Computed values

We ran DFT (r2SCAN) on Ba3Au4Zn2In2 [P-3m1] and found that its Ba 5d projected DOS at the Fermi level (states/eV per Ba atom) is 0.78, its Au 5d projected DOS at the Fermi level (states/eV per Au atom) is 0.058, its Zn 3d projected DOS at the Fermi level (states/eV per Zn atom) is 0.004, its In 5s projected DOS at the Fermi level (states/eV per In atom) is 0.074 and its In 5p projected DOS at the Fermi level (states/eV per In atom) is 0.59.

When Sc5MgAg4 [No. 123] is calculated with DFT (r2SCAN), the Sc 3d projected DOS at the Fermi level (states/eV per Sc atom) is 1.11 and the Ag 4d projected DOS at the Fermi level (states/eV per Ag atom) is 0.076.

We ran DFT (r2SCAN) on La2Mg [I4/mmm] and found that its La 5d projected DOS at the Fermi level (states/eV per La atom) is 0.75 and its La 4f projected DOS at the Fermi level (states/eV per La atom) is 0.080.

We ran DFT (r2SCAN) on TmPtAs [P63/mmc] and found that its Tm 5d projected DOS at the Fermi level (states/eV per Tm atom) is 0.29, its Pt 5d projected DOS at the Fermi level (states/eV per Pt atom) is 0.089, its As 4s projected DOS at the Fermi level (states/eV per As atom) is 0.010 and its As 4p projected DOS at the Fermi level (states/eV per As atom) is 0.10.

We ran r2SCAN+rVV10 on HgPtBr5 [C2/c] and found that its Hg 5d projected DOS at the Fermi level (states/eV per Hg atom) is 0.001, its Pt 5d projected DOS at the Fermi level (states/eV per Pt atom) is 0.18 and its Br 4p projected DOS at the Fermi level (states/eV per Br atom) is 0.047.

We ran DFT (r2SCAN) on La2PdSi2 [No. 12] and found that its La 5d projected DOS at the Fermi level (states/eV per La atom) is 0.65, its La 4f projected DOS at the Fermi level (states/eV per La atom) is 0.052, its Pd 4d projected DOS at the Fermi level (states/eV per Pd atom) is 0.14 and its Si 3p projected DOS at the Fermi level (states/eV per Si atom) is 0.19.

We ran DFT (r2SCAN) on Sc5CoIn2 [No. 55] and found that its Sc 3d projected DOS at the Fermi level (states/eV per Sc atom) is 0.69, its Co 3d projected DOS at the Fermi level (states/eV per Co atom) is 0.20, its In 5s projected DOS at the Fermi level (states/eV per In atom) is 0.009 and its In 5p projected DOS at the Fermi level (states/eV per In atom) is 0.34.

We ran DFT (r2SCAN) on Ca2Pd3AgSn4 [P-4m2] and found that its Ca 3d projected DOS at the Fermi level (states/eV per Ca atom) is 0.37, its Pd 4d projected DOS at the Fermi level (states/eV per Pd atom) is 0.23, its Ag 4d projected DOS at the Fermi level (states/eV per Ag atom) is 0.084, its Sn 5s projected DOS at the Fermi level (states/eV per Sn atom) is 0.055 and its Sn 5p projected DOS at the Fermi level (states/eV per Sn atom) is 0.53.

When ScRuCuIn [No. 47] is calculated with DFT (r2SCAN), the Sc 3d projected DOS at the Fermi level (states/eV per Sc atom) is 0.49, the Ru 4d projected DOS at the Fermi level (states/eV per Ru atom) is 0.70, the Cu 3d projected DOS at the Fermi level (states/eV per Cu atom) is 0.12, the In 5s projected DOS at the Fermi level (states/eV per In atom) is 0.040 and the In 5p projected DOS at the Fermi level (states/eV per In atom) is 0.32.

We ran DFT (r2SCAN) on Ca2ZnGa [No. 123] and found that its Ca 3d projected DOS at the Fermi level (states/eV per Ca atom) is 0.34, its Zn 3d projected DOS at the Fermi level (states/eV per Zn atom) is 0.006, its Ga 4s projected DOS at the Fermi level (states/eV per Ga atom) is 0.023 and its Ga 4p projected DOS at the Fermi level (states/eV per Ga atom) is 0.66.

When BiSnTe2 [No. 63] is calculated with r2SCAN+rVV10, the Bi 6s projected DOS at the Fermi level (states/eV per Bi atom) is 0.019, the Bi 6p projected DOS at the Fermi level (states/eV per Bi atom) is 0.72, the Sn 5s projected DOS at the Fermi level (states/eV per Sn atom) is 0.079, the Sn 5p projected DOS at the Fermi level (states/eV per Sn atom) is 0.16, the Te 5s projected DOS at the Fermi level (states/eV per Te atom) is 0.034 and the Te 5p projected DOS at the Fermi level (states/eV per Te atom) is 0.26.

When Ba2SrIr [No. 71] is calculated with r2SCAN+rVV10, the Ba 5d projected DOS at the Fermi level (states/eV per Ba atom) is 0.67, the Sr 4d projected DOS at the Fermi level (states/eV per Sr atom) is 0.50 and the Ir 5d projected DOS at the Fermi level (states/eV per Ir atom) is 0.12.

When LaYC [No. 156] is calculated with r2SCAN+rVV10, the La 5d projected DOS at the Fermi level (states/eV per La atom) is 0.75, the La 4f projected DOS at the Fermi level (states/eV per La atom) is 0.076, the Y 4d projected DOS at the Fermi level (states/eV per Y atom) is 0.79 and the C 2p projected DOS at the Fermi level (states/eV per C atom) is 0.13.

When TaTe3 [No. 11] is calculated with r2SCAN+rVV10, the Ta 5d projected DOS at the Fermi level (states/eV per Ta atom) is 0.30, the Te 5s projected DOS at the Fermi level (states/eV per Te atom) is 0.007 and the Te 5p projected DOS at the Fermi level (states/eV per Te atom) is 0.17.

We ran DFT (r2SCAN) on Ca6In5Sn [No. 65] and found that its Ca 3d projected DOS at the Fermi level (states/eV per Ca atom) is 0.31, its In 5s projected DOS at the Fermi level (states/eV per In atom) is 0.057, its In 5p projected DOS at the Fermi level (states/eV per In atom) is 0.48, its Sn 5s projected DOS at the Fermi level (states/eV per Sn atom) is 0.038 and its Sn 5p projected DOS at the Fermi level (states/eV per Sn atom) is 0.54.

We ran DFT (r2SCAN) on LaV4Fe8 [No. 139] and found that its La 5d projected DOS at the Fermi level (states/eV per La atom) is 0.38, its La 4f projected DOS at the Fermi level (states/eV per La atom) is 0.037, its V 3d projected DOS at the Fermi level (states/eV per V atom) is 0.59 and its Fe 3d projected DOS at the Fermi level (states/eV per Fe atom) is 0.27.

When Y6GeTe5 [C2/m] is calculated with r2SCAN+rVV10, the Y 4d projected DOS at the Fermi level (states/eV per Y atom) is 0.78, the Ge 4s projected DOS at the Fermi level (states/eV per Ge atom) is 0.004, the Ge 4p projected DOS at the Fermi level (states/eV per Ge atom) is 0.058, the Te 5s projected DOS at the Fermi level (states/eV per Te atom) is 0.005 and the Te 5p projected DOS at the Fermi level (states/eV per Te atom) is 0.069.

We ran r2SCAN+rVV10 on nevskite (BiSe) [P-3m1] and found that its Bi 6s projected DOS at the Fermi level (states/eV per Bi atom) is 0.001, its Bi 6p projected DOS at the Fermi level (states/eV per Bi atom) is 0.096 and its Se 4p projected DOS at the Fermi level (states/eV per Se atom) is 0.009.

We ran DFT (r2SCAN) on Ba2Zn4AlGe3 [No. 115] and found that its Ba 5d projected DOS at the Fermi level (states/eV per Ba atom) is 0.26, its Zn 3d projected DOS at the Fermi level (states/eV per Zn atom) is 0.011, its Al 3p projected DOS at the Fermi level (states/eV per Al atom) is 0.41, its Ge 4s projected DOS at the Fermi level (states/eV per Ge atom) is 0.027 and its Ge 4p projected DOS at the Fermi level (states/eV per Ge atom) is 0.30.

When Er2YbS4 [Pnma] is calculated with DFT (r2SCAN), the Er 5d projected DOS at the Fermi level (states/eV per Er atom) is 0.018, the Yb 5d projected DOS at the Fermi level (states/eV per Yb atom) is 0.015, the Yb 4f projected DOS at the Fermi level (states/eV per Yb atom) is 2.34 and the S 3p projected DOS at the Fermi level (states/eV per S atom) is 0.006.

When Y2ScIr2 [No. 12] is calculated with DFT (r2SCAN), the Y 4d projected DOS at the Fermi level (states/eV per Y atom) is 0.55, the Sc 3d projected DOS at the Fermi level (states/eV per Sc atom) is 0.39 and the Ir 5d projected DOS at the Fermi level (states/eV per Ir atom) is 0.21.

We ran r2SCAN+rVV10 on Ta2WSe2S4 [P3m1] and found that its Ta 5d projected DOS at the Fermi level (states/eV per Ta atom) is 1.23, its W 5d projected DOS at the Fermi level (states/eV per W atom) is 0.35, its Se 4p projected DOS at the Fermi level (states/eV per Se atom) is 0.056 and its S 3p projected DOS at the Fermi level (states/eV per S atom) is 0.17.

We ran DFT (r2SCAN) on Cu2IrS4 [No. 74] and found that its Cu 3d projected DOS at the Fermi level (states/eV per Cu atom) is 0.49, its Ir 5d projected DOS at the Fermi level (states/eV per Ir atom) is 0.85 and its S 3p projected DOS at the Fermi level (states/eV per S atom) is 0.66.

When SrPtSb-type BaPtAs is calculated with r2SCAN+rVV10, the Ba 5d projected DOS at the Fermi level (states/eV per Ba atom) is 0.29, the Pt 5d projected DOS at the Fermi level (states/eV per Pt atom) is 0.55, the As 4s projected DOS at the Fermi level (states/eV per As atom) is 0.030 and the As 4p projected DOS at the Fermi level (states/eV per As atom) is 0.69.